Calculated properties

Crystal, Symmetry, Functional, Result
ZnTi(BO3)2, P21/c, r²SCAN, principal EFG component V_zz at the Zn site 3.18 ×10²¹ V/m²; EFG asymmetry (Zn) 0.94; magnitude of C_Q(Zn) 9.37 MHz; highest ν_NQR(Zn) 2.50 MHz; principal EFG component V_zz at the Ti site 2.83 ×10²¹ V/m²; EFG asymmetry (Ti) 0.98
Rb3K2NaBr6, C2/m, r2SCAN+rVV10, principal EFG component V_zz at the K site 0.67 ×10²¹ V/m²; EFG asymmetry (K) 0.05; magnitude of C_Q(K) 0.971 MHz; highest ν_NQR(K) 0.486 MHz; principal EFG component V_zz at the Na site 0.061 ×10²¹ V/m²; EFG asymmetry (Na) 0.55
Zn₂Cu₂IrNi₂, C2/m, r²SCAN, principal EFG component V_zz at the Ni site 2.66 ×10²¹ V/m²; EFG asymmetry (Ni) 0.34; magnitude of C_Q(Ni) 10.4 MHz; highest ν_NQR(Ni) 5.30 MHz; principal EFG component V_zz at the Cu site -2.39 ×10²¹ V/m²; EFG asymmetry (Cu) 0.25
CaAg2Ge, P4/nmm, r²SCAN, principal EFG component V_zz at the Ca site 0.96 ×10²¹ V/m²; EFG asymmetry (Ca) 0.00; magnitude of C_Q(Ca) 0.950 MHz; highest ν_NQR(Ca) 0.204 MHz; principal EFG component V_zz at the Ag site -15.6 ×10²¹ V/m²; EFG asymmetry (Ag) 0.49